shorted MIM capacitor with a wurtzite Al0.67Sc0.33N(0001) dielectric and Mo(110) electrodes, 8 cation planes thick, ordered alloy with zigzag chains of the rarer cation, at -2% biaxial strain, bcc Mo strained to fit the film, abrupt single-domain model; r²SCAN+rVV10 (remark: not checked against measurements); second in-plane principal strain ε_2 of the electrode lattice-matched to the film (tension positive): -6.3 %; maximum principal strain of the electrode matched to the film (tensile positive): 1.6 %